Calculated properties

[HSE06 on r2SCAN geometries] amorphous indium gallium oxide with an atomic In:Ga ratio of 1:2, In atom (bonded to 5 O; 3.88 Å from the defect) at an O vacancy (charge +2; the missing O was bonded to 1 In and 2 Ga; nearest metals Ga at 1.8 Å, Ga at 2.2 Å, In at 2.7 Å, Ga at 3.5 Å and Ga at 3.5 Å) (remark: such values missed their lab check, which had only other elements; a learned potential made the glass; includes a lasting rearrangement of the glass): quadrupole coupling C_Q of ¹¹⁵In = -226 MHz
[LAK on r2SCAN geometries] amorphous In-Ga-Zn oxide (In:Ga:Zn = 5:1:6), Zn atom (bonded to 4 O; to 5 O without the defect; 3.46 Å from the defect) at interstitial H (charge -1; as a hydroxyl; nearest metals In at 2.6 Å, In at 2.7 Å, In at 2.7 Å, Zn at 2.8 Å and Ga at 2.9 Å) (remark: such values missed their lab check; a learned potential made the glass; metals trap two of the electrons, and in HSE06 such forms are almost never as stable as charge +1; includes a lasting rearrangement of the glass): quadrupole coupling C_Q of ⁶⁷Zn = 24.6 MHz
[ωB97M-V/SMD//B3LYP-D4 with 12 explicit outer waters] the aqueous equilibrium [Al(H2O)6]³⁺ + C3H6NO2⁻ ⇌ [Al(C3H7NO2)(OH)(H2O)4]²⁺ + H2O, ligand, in any protonation state: β-alaninate (remark: this method missed its lab check; the method's mean absolute error on like measurements is 1.8 log units): log10 of the binding constant at 25 °C = 5.3, standard Gibbs energy of reaction at 25 °C = -30.5 kJ/mol
[r2SCAN+rVV10] TiN(100) (clean surface), tricarbonyl(cycloheptatriene)molybdenum adsorbed on a full inhibitor layer of acetic acid (bound by AcOH → C2H3O2* + ½ H2; 5.6 per nm²), less one molecule per cell,, surface cell area 1.78 nm² (remark: not checked against measurements): molecular adsorption energy (negative if bound) = -1.16 eV